According to r²SCAN+U, YMnO4 (I41/amd) has a distance to the next valence band of its spin of 0.33 eV. At the r²SCAN+rVV10 level, NaEu(C2O4)(SO3)·3H2O (P-1) shows a distance to the next valence band of its spin of 0.17 eV and a distance to the valence top of the other spin of 0.14 eV. According to r²SCAN+U, Na3Sr2MoO6 (C2/m) has a distance to the next valence band of its spin of 1.75 eV. At the r²SCAN+U level, CaInUCl6 (P-31c) shows a distance to the next valence band of its spin of 0.00 eV and a distance to the valence top of the other spin of 1.67 eV.